DFT results

Within DFT (r2SCAN), InBiLi2Se4 in P2/m is found to have a theoretical minimum vertical gap between the valence and conduction bands of 1.49 eV and a theoretical band gap with SOC of 0.80 eV.